DFT results

SrB2C2(100) surface in P4/mbm, No. 127 (5.4 Å slab) was studied in HSE06, where its calculated band gap equals 2.21 eV.
Mg4In3(0001) surface in P63/m, No. 176 (10.6 Å slab) was studied in LDA, where its calculated band gap equals 0.00 eV.
V7Rh in I4/mmm was studied in PBEsol+DMFT, where its calculated band gap equals 0.00 eV.
Within HSE06, Sc4PtNi2Au(10-10) surface in R-3m, No. 166 (5.3 Å slab) is found to have a calculated band gap of 0.00 eV.
Within r2SCAN+rVV10, RuBiSb(010) surface in P21/c, No. 14 (13.6 Å slab) (remark: doubtful: the gap is so narrow that the bands may be crossed or inverted) is found to have a calculated band gap of 0.07 eV.
Within HSE06, Mn3Cu4Ge2(10-10) surface in P-62m, No. 189 (6.0 Å slab) is found to have a calculated band gap of 0.00 eV.
Pb3Sn2Se5(010) surface in Immm, No. 71 (9.1 Å slab) was studied in HSE06, where its calculated band gap equals 1.02 eV.
Within HSE06, Zr4RuOs3Fe4Sn4 in P-43m, No. 215 is found to have a calculated band gap of 1.23 eV.
Ca2Au3Zn6 in P-62m, No. 189 was studied in r²SCAN, where its calculated band gap equals 0.00 eV.
Within r²SCAN, a (100) film of InAl2P2As (about 8 Å thick (on the ordered crystal's own axes)) is found to have a calculated band gap of 1.50 eV.
Within r²SCAN, La3PS2 in C2/m, No. 12 is found to have a calculated band gap of 0.00 eV.
A thin (10-10)-oriented layer of Ba2TiMnSe6 (~12 Å thick) was studied in HSE06 (remark: not the ground state; doubtful), where its calculated band gap equals 0.22 eV.
Sr2As(100) surface in I4/mmm, No. 139 (9.5 Å slab) was studied in optB88-vdW, where its calculated band gap equals 0.00 eV.
ordered PbSn4Se0.5S0.5Te4 in Cmmm, No. 65 was studied in PBEsol, where its calculated band gap equals 0.00 eV.
ordered Mg0.4Zn0.6S0.2Se0.8(010) surface in Cm, No. 8 (4.0 Å slab) was studied in HSEsol, where its calculated band gap equals 3.75 eV.
MnFeCoNi in P3m1, No. 156 was studied in PBEsol, where its calculated band gap equals 0.00 eV.
LaOH(110) surface in F-43m, No. 216 (11.9 Å slab) was studied in HSE06, where its calculated band gap equals 4.23 eV.
Within HSE06, In2HfCl2Br4(001) surface in C2/m, No. 12 (17.9 Å slab) is found to have a calculated band gap of 3.74 eV.
Within PBEsol+DMFT, LuFeNO(110) surface in P4/mmm, No. 123 (4.6 Å slab) is found to have a calculated band gap of 1.68 eV.
The (010) surface of InGa4As4Sb in Cm (4.1 Å film) was studied in HISS, where its calculated band gap equals 2.25 eV.
Within HSE06, Fe2PtNi(11-20) surface in R-3m, No. 166 (7.8 Å slab) is found to have a calculated band gap of 0.00 eV.
beryllium telluride (BeTe) in F-43m, No. 216 was studied in r²SCAN, where its calculated band gap equals 2.38 eV. Measurements on BeTe (F-43m) find a band gap of 2.8 eV (zinc blende, 300 K, indirect, optical reflection).
Within LDA, the (001) face of silver nitrate (AgNO3) in P21212, No. 18 (5.1 Å slab) is found to have a calculated band gap of 2.39 eV.
Within HSE06, ScRhCuSi2(100) surface in I-4m2, No. 119 (7.7 Å slab) is found to have a calculated band gap of 0.00 eV.